According to r2SCAN on r2SCAN+rVV10 geometries, a surface Mo atom (bonded to O and 10 Mo, and to O of the adsorbate; 1.1 Å below the adsorbate-free surface's top heavy atom; one of 2 alike) beside reacted SiMe3(OMe) (split into C3H9Si (on O) and CH3O (on Mo)) on O-covered Mo(110) (0.50 ML, threefold sites, 2×1) (0.89 nm⁻² coverage) (remark: other products may be lower) has a net Bader charge of the molybdenum atom in the ground state of 0.56 e and a Bader charge on core-ionised Mo, counting the hole's positive charge of 0.11 e.